Simulation summary

vdW-DF3-opt1 run on MgZr in P4/nmm, (101) surface, 8.7 Å film (remark: doubtful: it includes the strain energy of another functional's geometry) finished: surface energy = 1.38 J/m2
GGA-PBEsol run on (001) Pt4Ag surface in #12, 12.0 Å film finished: surface energy = 2.29 J/m2
r²SCAN run on (001) MgInBr3 surface in #62, 15.1 Å film finished: surface energy = 0.08 J/m2
DFT-LDA run on CuClI in P-1, (010) surface, 11.7 Å film (remark: doubtful: it includes the strain energy of another functional's geometry) finished: surface energy = 0.50 J/m2
r²SCAN run on (100) K2CdGeSe4 surface in #82, 3.8 Å film finished: surface energy = 0.29 J/m2
PET-OMat-S (machine-learned potential) run on (100) TiCuGeSi surface in #129, 10.8 Å film finished: surface energy = 1.71 J/m2
r²SCAN run on (010) Pd5Au4Ag2 surface in #2, 4.8 Å film finished: surface energy = 1.44 J/m2
LAK run on (010) Sn6S2SeTe3 surface in #12, 19.3 Å film (remark: doubtful: it includes the strain energy of another functional's geometry) finished: surface energy = 0.04 J/m2